formula  space group  theory  result
LaIrPdSi2  I-4m2, tetragonal  r2SCAN  EFG V_zz (Ir) -14.9 ×10²¹ V/m²; asymmetry parameter η of the Ir EFG tensor 0.00
VPdAu  I4mm, tetragonal  r2SCAN  EFG V_zz (Au) 2.67 ×10²¹ V/m²; asymmetry parameter η of the Au EFG tensor 0.13; Au quadrupolar coupling constant C_Q (absolute value) 35.3 MHz; frequency of the uppermost Au NQR line 17.7 MHz
Ba8NiRh2  C2/m, monoclinic  r2SCAN+rVV10  EFG V_zz (Ni) 2.88 ×10²¹ V/m²; asymmetry parameter η of the Ni EFG tensor 0.10; Ni quadrupolar coupling constant C_Q (absolute value) 11.3 MHz; frequency of the uppermost Ni NQR line 5.64 MHz; EFG V_zz (Rh) 4.56 ×10²¹ V/m²; asymmetry parameter η of the Rh EFG tensor 0.69
Ca5Pt2Au  I4/mcm, tetragonal  r2SCAN  EFG V_zz (Pt) -18.7 ×10²¹ V/m²; asymmetry parameter η of the Pt EFG tensor 0.01; EFG V_zz (Au) -11.7 ×10²¹ V/m²; asymmetry parameter η of the Au EFG tensor 0.00; Au quadrupolar coupling constant C_Q (absolute value) 155 MHz; frequency of the uppermost Au NQR line 77.7 MHz